First-principles data

Within CHGNet 0.3.0 (machine-learned potential), Si2CGe (No. 156) (+2.25% [1-100] uniaxial strain) is found to have an energy relative to the unstrained cell of 1.552 meV/atom and a uniaxial stress, positive in tension of 1.796 GPa.

Within GGA-PBEsol, Y2TaNbO8 (No. 5) (+2.4% [100] uniaxial strain) is found to have an energy relative to the unstrained cell of 3.409 meV/atom and a uniaxial stress, positive in tension of 3.651 GPa.

Within PET-MAD-S 1.6+D3(BJ) (machine-learned potential), TiBr4 (titanium(IV) bromide) (No. 15) ((001) in-plane biaxial strain of +2.4%) is found to have an energy relative to the unstrained cell of 2.129 meV/atom and a mean in-plane stress, positive in tension of 0.441 GPa.

Within PET-OMat-S (machine-learned potential), ordered Ta0.5Nb0.5Co2 (No. 166) (-3% [1-100] uniaxial strain) is found to have an energy relative to the unstrained cell of 11.54 meV/atom and a uniaxial stress, positive in tension of -9.866 GPa.

Ga3Al3NAs5 (No. 6) (-1.2% [001] uniaxial strain) was studied in PET-MAD-S 1.6 (machine-learned potential), where its energy relative to the unstrained cell equals 1.252 meV/atom and its uniaxial stress, positive in tension equals -1.609 GPa.

Zr2Fe (No. 140) (+0.5% [100] uniaxial strain) was studied in PET-OMat-S (machine-learned potential), where its energy relative to the unstrained cell equals 0.097 meV/atom and its uniaxial stress, positive in tension equals 0.285 GPa.

ordered GeTe0.5Se0.5 (No. 160) ((0001) in-plane biaxial strain of -2%) was studied in GGA-PBEsol, where its energy relative to the unstrained cell equals 6.893 meV/atom and its mean in-plane stress, positive in tension equals -2.268 GPa.

Within GGA-PBE, ordered Ga0.75Al0.25N (No. 156) (-2.25% strain along the [0001] axis, no transverse cell relaxation) is found to have an energy relative to the unstrained cell of 6.833 meV/atom and a uniaxial stress, positive in tension of -8.361 GPa.